Computed values

Crystal  Space group  Method  Result
Ba2MnO6Zr  Fm-3m  hybrid DFT (HSE06)  computed Eg (direct) 3.48 eV
ClHI2Rb4  P2/m  hybrid DFT (HSE06)  computed Eg (direct) 4.73 eV; computed energy gap including spin-orbit interaction 4.59 eV; computed smallest same-k valence-to-conduction gap with SOC 4.71 eV